Calculated properties

Crystal	Space group	Case	Theory	a [Å]	Lattice constant c [Å]	Average distance from the dopant site to its 3 nearest neighbors [Å]	Volume change per atom [%]
trigonal TiMo3S4Se4	P3m1	P incorporated on the S sublattice (site 1 of 4), 1 of 16 replaced	r2SCAN+D3(BJ)	3.279	24.98	2.409	-0.466